Calculated properties

HF(ads) → F(ads) + H(ads) on Ru(0001) with 9.8 F atoms per nm² preadsorbed, 1.02 nm² cell by r2SCAN+rVV10//rev-vdW-DF2 (remark: the same calculation in rev-vdW-DF2 missed its lab check on clean surfaces' barriers; the barrier may be too high, as the path starts above the reactants' lowest state; the layer rearranges into a higher form than its reference, and a lower one may exist; it binds differently on the clean surface) -> difference in gas-referenced transition-state energy between the covered and clean surfaces (covered − clean) 0.79 eV